Within r²SCAN+rVV10//rev-vdW-DF2, an adlayer of NO on Si-terminated tetragonal MoSi2(112) (1.24 nm² cell) (remark: not checked against measurements; the surface itself rearranges; at best metastable in rev-vdW-DF2; lies above a mixture of thinner and denser layers in rev-vdW-DF2) is found to have an average adsorption energy per adsorbate at a coverage of 8.1 nm⁻² (negative if bound) of -2.48 eV. Within transition-state theory on rev-vdW-DF2//r²SCAN+rVV10, tetrakis(tert-butoxo)hafnium adsorbed on a full inhibitor layer of (dimethylamino)trimethylsilane (bound by SiMe3(NMe2) → SiC5H14N* + ½ H2; 1.9 per nm²), less one molecule per cell, on bare Ru(0001) (1.57 nm² cell, gas at 10 Pa) (remark: not checked against measurements; the inhibitors move aside, over an unknown barrier; with estimated vibrations) is found to have a log10 of the equilibrium site occupancy (fraction of sites) by the intact molecule at 250 °C, neglecting reactions of -8.6. Within transition-state theory on optB88-vdW//r²SCAN+rVV10 (no better than guessing on published processes), the initial uptake of MoF6 after the inhibitor bis(dimethylamino)dimethylsilane (100 Pa; a layer with a one-molecule gap in each cell wherever it stays) on bare W(110) versus amorphous Si₃N₄ with surface densities of 4.3 nm⁻² NH₂ and 4.3 nm⁻² NH (precursor at 10 Pa) (remark: r2SCAN+rVV10 missed its lab check on sticking probabilities; first steps on ideal surfaces, not a film's selectivity; one patch of a glass that a learned potential made; the limits are for a further step that takes 1 s or no time; the slab has a lower form; this approach missed its lab check on selectivity; uptake on W(110) may be too high) is found to have a lower bound on log10 of the ratio of uptake rates, W(110) to Si₃N₄, at 550 °C of 1.4 and an upper bound for the uptake rate on W(110) relative to that on Si₃N₄, as log10, at 550 °C of 2.4. Within DFT (r2SCAN), Ta_Si–V_Si defect complex in TaSi₂ in P6₂22 (remark: not checked against measurements) is found to have a binding energy of the complex (Si vacancy and Ta on Si's site, > 0 is attractive) of 1.44 eV. CH₃ adsorbed on Si-terminated IrSi(011) (axes b < a < c) was studied in r²SCAN+rVV10//rev-vdW-DF2 (remark: the same calculation in rev-vdW-DF2 missed its lab check on binding energies), where its ΔG_ads (harmonic approximation, 200 °C, 10 Pa) equals -1.48 eV, its ΔG_ads (harmonic approximation, 300 °C, 10 Pa) equals -1.24 eV and its ΔG_ads (harmonic approximation, 400 °C, 10 Pa) equals -1.01 eV. Within r²SCAN+rVV10, Al/Ta co-substituted Pca2₁ Hf₀.₅Zr₀.₅O₂ (Al on 6.25% of cation sites, Ta on 6.25% of cation sites) (stress-free, one quasi-random Hf14Zr14Al2Ta2O64 cell) (remark: not checked against measurements) is found to have a BH of 202 GPa and a G_VRH of 106 GPa. Within RPBE//rev-vdW-DF2, RhH_ads on rhodium (111) (remark: the same calculation in rev-vdW-DF2 missed its lab check) is found to have a formation energy relative to Rh(s) and H₂(g) of 0.90 eV. The reaction O-[C4H12NSi]* + MoCp2H2 → O-MoH(C5H5)2* + [C4H12NSi]H (MoCp2H2 = bis(cyclopentadienyl)dihydridomolybdenum) at a full inhibitor layer of bis(dimethylamino)dimethylsilane (bound by SiMe2(NMe2)2 + H* → SiC4H12N* + C2H7N; 2.1 per nm²) on amorphous SiO₂ film surface with an areal OH density of 4.1/nm² (1.45 nm² cell, gas at 10 Pa) was studied in transition-state theory on optB88-vdW//r²SCAN+rVV10 (remark: not checked against measurements; from a constrained structure, not a true saddle; one patch of a glass that a learned potential made; the slab has a lower form; with estimated vibrations), where its log10 k_fwd (k_fwd in s⁻¹, adsorbed reactant) at 250 °C equals -24.4. The reaction N-[C4H8O]* + Hf(MeCp)2Me(OMe) → N-Hf(MeCp)2(OMe)* + [C4H8O]Me* (Hf(MeCp)2Me(OMe) = methoxo(methyl)bis(methylcyclopentadienyl)hafnium) at a full inhibitor layer of butanal (bound by butanal → C4H8O*; 0.9 per nm²) on amorphous Si₃N₄ surface with 4.3 NH₂ nm⁻² and 4.3 NH nm⁻² (1.16 nm² cell) was studied in optB88-vdW//r²SCAN+rVV10 (remark: not checked against measurements; a structure isn't fully relaxed; from a constrained structure, not a true saddle; its edge-sharing tetrahedra may be unusually reactive; one patch of a glass that a learned potential made; the slab has a lower form), where its saddle-point energy relative to the isolated reactants equals 3.09 eV and its Ea from the adsorbed state equals 4.49 eV. Within r²SCAN with HSE06 band edges, Ti on Al's site in wurtzite AlN in P63mc (remark: less sure for a partly filled d or f shell; the host's gap may be too narrow; this method missed its lab check) is found to have an ε(1+/0) − Ev of 3.88 eV, an Ec − ε(1+/0) of 1.72 eV, an ε(0/1-) − Ev of 5.00 eV and an Ec − ε(0/1-) of 0.60 eV. ZrCp(NMe2)3 adsorbed on fluorinated monoclinic HfO2(001), with 7.6 bridging F per nm² (coverage 0.95 per nm², intact) was studied in rev-vdW-DF2//r²SCAN+rVV10 (remark: not checked against measurements; one of several forms of this termination; the surface is metastable, as it has a lower form), where its adsorption energy, negative when adsorption is favourable equals -1.86 eV. Within transition-state theory on optB88-vdW//r²SCAN+rVV10, bis(diethylamino)silane adsorbed on a full inhibitor layer of aniline (bound by aniline → C6H6N* + ½ H2; 2.6 per nm²) on bare Mo(110) (1.54 nm² cell) (remark: not checked against measurements; with estimated vibrations) is found to have an Arrhenius activation energy of molecular desorption at 250 °C of 0.81 eV, a base-10 logarithm of the rate constant for desorption of the intact molecule in s⁻¹ at 150 °C of 9.3, a base-10 logarithm of the rate constant for desorption of the intact molecule in s⁻¹ at 250 °C of 11.1 and a base-10 logarithm of the rate constant for desorption of the intact molecule in s⁻¹ at 350 °C of 12.4. Within CCSD(T)//ωB97X-D3(BJ), the gas-phase dissociative electron attachment e⁻ + ZrMe → Zr⁻ + CH3 (remark: not checked against measurements; a ground state's spin is unsure; spin-contaminated; an atom's spin-orbit lowering may be too small) is found to have a thermodynamic threshold (T = 0 K) of 2.26 eV. The reaction Ge-S + HF → Ge-F + H-S of one molecule with one Ge-S bond in GeS₂ glass (at one 2.26 Å bond picked as typical, with the attacked Ge bonded to 4 S, and the leaving S to 2 Ge at an angle of 82° to the bond) was studied in r²SCAN+rVV10 (remark: this method missed its lab check on reaction energies; a learned potential made the glass), where its reaction energy ΔE referenced to the isolated molecule and the bare glass, negative if favorable equals -0.16 eV. A Cr atom occupying a Zn lattice site in ZnInGaO₄ in R3m was studied in hybrid DFT (HSE06) (remark: this method missed its lab check on levels), where its ZPL position for hole capture by a center of charge +1 equals 1.92 eV, its Franck–Condon shift for hole capture at charge +1 equals 1.29 eV, its average phonon energy ⟨ħω⟩ for hole trapping at a defect of charge +1 equals 66 meV, its HR factor S, lower limit (h⁺ capture, charge state +1) equals 19.6 and its crossing-point barrier for nonradiative multiphonon hole capture by the center in charge state +1 equals 0.08 eV. Within r²SCAN+rVV10, an S atom (in FS; bonded to F, and to 2 Ru of the surface) of reacted SF4 (split into FS (on Ru), F (on Al) and 2 × F (on Al and Ru)) on clean (110) surface of RuAl (coverage 1.00 per nm²) (remark: other products may be lower) is found to have an internuclear distance of the sulfur-fluorine bond of 1.68 angstrom, a minimum S–Ru bond distance to the substrate of 2.23 angstrom, a longest S–Ru bond length to the surface of 2.27 angstrom and a z coordinate relative to the highest non-hydrogen atom of the slab without adsorbate of 1.8 angstrom.